strained cells' levels (r2SCAN, without spin-orbit coupling) run on Si₂TeSe₂ (Cc, No. 9) finished: holes' deformation potential = 1.6 eV